{"formula": "ThIrGa", "sg": "P-62m", "xc": "r2SCAN", "elongation of the equilibrium morphology": 1.06, "ECS flatness": 1, "area fraction of the dominant facet family in the Wulff shape [%]": 43.7, "average surface energy γ_avg of the Wulff particle [J/m²]": 1.42, "formation energy of a 5 nm nanoparticle [eV per atom]": -0.757, "sphericity of the Wulff shape": 0.96}
{"formula": "TbTiO3Cl", "sg": "C2/m", "xc": "HSE06", "remark": "4f levels left out", "theoretical smallest direct gap [eV]": 4.97}
{"formula": "Al₂Cu₃Ba", "sg": "Cmmm, No. 65", "case": "(010) facet", "xc": "r2SCAN", "surface energy per unit area [J/m²]": 0.7}
{"formula": "Ti₁₁O₁₄", "sg": "C2/m, No. 12", "case": "(111̄) facet", "xc": "r2SCAN", "surface energy per unit area [J/m²]": 1.2}